DFT results

RPBE//r2SCAN+rVV10 predicts that the reaction O-Ti(C5H5)(NMe2)2* + NH3 → O-Ti(C5H5)(NH2)(NMe2)* + HNMe2 (co-reactant's ligand exchange; following O-H* + TiCp(NMe2)3 → O-Ti(C5H5)(NMe2)2* + HNMe2; the grafted Ti is bonded to one O of the surface) on α-cristobalite SiO<sub>2</sub>(101) with a single-silanol density of 4.9 nm⁻² (simulation box cross-sectional area: 1.63 nm2) (remark: r2SCAN+rVV10 missed its lab check on barriers; a higher saddle may lie on the way) has a ΔE‡ relative to the adsorbed reactants of 1.41 eV, an energy of the transition state with respect to the infinitely separated reactants of 1.07 eV, a reverse E<sub>a</sub>, largest rise from a local minimum to a saddle along the reverse path of 0.57 eV and an overall ΔE‡ including the desorption step (greatest rise from any state to any that follows it) of 1.41 eV.